Calculated properties

WSSe (Cm), sheet, 2 layers / PBE+D3(BJ) / ⟨d<sub>NN</sub>⟩: 2.451 angstrom / height difference Δz between the highest and lowest atoms: 9.576 angstrom / average interlayer spacing: 6.209 angstrom
GeSiO4 (P21), (001) surface, 14.1 Å film / PBEsol / ⟨d<sub>NN</sub>⟩: 1.660 angstrom / geometric slab thickness excluding atomic radii: 13.60 angstrom / separation of the closest pair of atoms: 1.630 angstrom
BiSbSeTe2 (P21/m), sheet, 1 layer / PBE+D3(BJ) / ⟨d<sub>NN</sub>⟩: 2.890 angstrom / height difference Δz between the highest and lowest atoms: 7.628 angstrom / length of lattice vector a: 4.227 angstrom / b: 7.304 angstrom
NiSi, (001) film, about 8 Å thick, with Ge for the outermost Si / PBE / ⟨d<sub>NN</sub>⟩: 2.297 angstrom / height difference Δz between the highest and lowest atoms: 7.715 angstrom / minimum distance d<sub>min</sub> from a substitution site to any atom in the rest of the slab: 2.394 angstrom
β-SbO<sub>2</sub> (No. 15), (001) face, 9.1 Å thick / r2SCAN / ⟨d<sub>NN</sub>⟩: 2.000 angstrom / geometric slab thickness excluding atomic radii: 8.202 angstrom / separation of the closest pair of atoms: 1.949 angstrom
LaNiSi (I41md), (110) surface, 4.4 Å film / LDA / ⟨d<sub>NN</sub>⟩: 2.360 angstrom / geometric slab thickness excluding atomic radii: 3.130 angstrom / separation of the closest pair of atoms: 2.202 angstrom
CoFe<sub>3</sub> (No. 71), (010) face, 7.9 Å thick / PBEsol / ⟨d<sub>NN</sub>⟩: 2.392 angstrom / geometric slab thickness excluding atomic radii: 5.946 angstrom / separation of the closest pair of atoms: 2.349 angstrom
ordered Cd<sub>0.5</sub>Hg<sub>0.5</sub>S (No. 160), (11-20) face, 8.3 Å thick / PBEsol / ⟨d<sub>NN</sub>⟩: 2.472 angstrom / geometric slab thickness excluding atomic radii: 6.684 angstrom / separation of the closest pair of atoms: 2.454 angstrom
ZrSnSe4 (P2/m), sheet, 2 layers / PBE+D3(BJ) / ⟨d<sub>NN</sub>⟩: 2.693 angstrom / height difference Δz between the highest and lowest atoms: 9.311 angstrom / average interlayer spacing: 6.099 angstrom
CuNiSi (No. 216), (110) face, 7.6 Å thick / PBEsol / ⟨d<sub>NN</sub>⟩: 2.294 angstrom / geometric slab thickness excluding atomic radii: 6.495 angstrom / separation of the closest pair of atoms: 2.252 angstrom
cuprite-type Ag2O (Pn-3m), (111) surface, 5.4 Å film / LDA / ⟨d<sub>NN</sub>⟩: 2.017 angstrom / geometric slab thickness excluding atomic radii: 4.080 angstrom / separation of the closest pair of atoms: 1.990 angstrom
GaCoAgO<sub>3</sub> (No. 31), (100) face, 8.0 Å thick / PBE / ⟨d<sub>NN</sub>⟩: 1.969 angstrom / geometric slab thickness excluding atomic radii: 7.522 angstrom / separation of the closest pair of atoms: 1.827 angstrom
PbHgBa (No. 12), (001) face, 12.2 Å thick / PBEsol / ⟨d<sub>NN</sub>⟩: 3.175 angstrom / geometric slab thickness excluding atomic radii: 9.721 angstrom / separation of the closest pair of atoms: 2.949 angstrom
NaLiSe (F-43m), (110) surface, 13.8 Å film / PBE (remark: doubtful: the cells may differ in a second way, such as a distortion that only some of them made, so their differences needn't come from the stated change) / ⟨d<sub>NN</sub>⟩: 2.649 angstrom / geometric slab thickness excluding atomic radii: 12.86 angstrom / separation of the closest pair of atoms: 2.537 angstrom
NbNBr (P3m1), sheet, 2 layers / PBE+D3(BJ) / ⟨d<sub>NN</sub>⟩: 2.278 angstrom / height difference Δz between the highest and lowest atoms: 8.240 angstrom / average interlayer spacing: 5.520 angstrom
GeSb<sub>2</sub>S<sub>2</sub>Te<sub>2</sub> (No. 160), 2D slab, 1 ML / rev-vdW-DF2 / ⟨d<sub>NN</sub>⟩: 2.825 angstrom / height difference Δz between the highest and lowest atoms: 10.52 angstrom / length of lattice vector a: 4.048 angstrom